crystal & symmetry & system & functional & result & lab value \\
\hline
CoPd & R-3m & +1.5% biaxial strain in the (10-10) plane & GGA-PBE & electronic density of states near the Fermi level (within about 0.2 eV) 1.206 states/eV per atom; mean magnitude of the group velocity on the Fermi surface 3.324 10⁵ m/s; spin polarization around the Fermi energy -75.64 %; maximum spin magnetic moment on a single atom 1.947 μB; ΔE vs. the undeformed cell 5.642 meV atom⁻¹; average in-plane stress (tensile positive) 4.330 GPa & unstrained CoPd (phase not stated): ordered moment 2 μB (for Co, neutron diffraction) \\
Ca2TiCrO6 & P4/mmm & - & PBE+U & electronic density of states near the Fermi level (within about 0.2 eV) 0.167 states/eV per atom; spin polarization around the Fermi energy 9.80 %; maximum spin magnetic moment on a single atom 2.160 μB & - \\
YHF & F-43m & at 12 GPa & GGA-PBEsol & electronic density of states near the Fermi level (within about 0.2 eV) 0.369 states/eV per atom; mean magnitude of the group velocity on the Fermi surface 4.747 10⁵ m/s & - \\
AgNiAsCl & R3m & at 5 GPa & GGA-PBEsol & electronic density of states near the Fermi level (within about 0.2 eV) 0.584 states/eV per atom; mean magnitude of the group velocity on the Fermi surface 3.150 10⁵ m/s & - \\
InLiSe & P4/mmm & - & r2SCAN+D3(BJ) & electronic density of states near the Fermi level (within about 0.2 eV) 0.322 states/eV per atom; mean magnitude of the group velocity on the Fermi surface 7.228 10⁵ m/s & - \\
Ba3La2Bi3 & P-4m2 & on the lattice of Ba3Ca2Bi3 & GGA-PBEsol & electronic density of states near the Fermi level (within about 0.2 eV) 1.270 states/eV per atom & - \\
ZrIr$_{4}$Zn & F-43m & at 4.5 GPa & LDA & electronic density of states near the Fermi level (within about 0.2 eV) 0.776 states/eV per atom & - \\
WN (tungsten mononitride) & P6$_{3}$/mmc & - & GGA-PBE & electronic density of states near the Fermi level (within about 0.2 eV) 0.391 states/eV per atom; mean magnitude of the group velocity on the Fermi surface 8.124 10⁵ m/s & - \\
NbTiN & Pmn2$_{1}$ & on the lattice of HfTiN & GGA-PBE & electronic density of states near the Fermi level (within about 0.2 eV) 0.632 states/eV per atom & - \\
ZrCu$_{2}$Al & Fm-3m & on the lattice of ZrCu2Cd & PBE+SOC & electronic density of states near the Fermi level (within about 0.2 eV) 0.347 states/eV per atom; mean magnitude of the group velocity on the Fermi surface 6.685 10⁵ m/s & - \\
PbSi5 & P3m1 & - & MS2 & electronic density of states near the Fermi level (within about 0.2 eV) 0.085 states/eV per atom & - \\
ZrW$_{3}$C$_{4}$ & R-3m & on the lattice of ZrNb3C4 & GGA-PBEsol & electronic density of states near the Fermi level (within about 0.2 eV) 0.452 states/eV per atom & - \\